First-principles data

Compound  Space group  Case  Theory  Remark  Result
4H-SiC  P63mc  Nb on C's site, on the 2a site with 4 Si neighbours at a mean 1.89 Å  HSE  -  emission linewidth at 300 K for electron capture by the +2 charge state 0.37 eV
anatase (TiO$_2$)  -  $\mathrm{Mn_{i}}$ center  HSE  a lower state may be missing; this method missed its lab check on levels  emission linewidth at 300 K for electron capture by the +4 charge state 0.81 eV
CuAu-ordered Ga$_{0.5}$Al$_{0.5}$As  -  $\mathrm{Pb_{Al}}$ center, alloy with ordered site occupancies  DD-RSH-CAM  this method missed its lab check on levels  free-to-bound emission linewidth at 300 K (hole capture in charge state 0) 0.25 eV
InAl7N8  Cm  interstitial Ru, an ordered alloy  HSE  a lower state may be missing; this method missed its lab check on levels  free-to-bound emission linewidth at 300 K (hole capture in charge state +1) 0.69 eV
BN  F$\bar{4}$3m, cubic  $\mathrm{Cr_{i}}$ center  HSE  a lower state may be missing; this method missed its lab check on levels  free-to-bound emission linewidth at 300 K (hole capture in charge state 0) 0.70 eV